formula	symmetry	case	method	calculated energy band gap [eV]
ordered NiGe0.5Si0.5	No. 4	(001) face, 13.8 Å thin film	r²SCAN+rVV10	0.00